Calculated properties

Na2LiTlCl6 (R3) by r2SCAN+rVV10 => nearest neighbours (Li–Cl) 2.48 Å, nearest neighbours (Tl–Cl) 2.57 Å, nearest neighbours (Na–Cl) 2.73 Å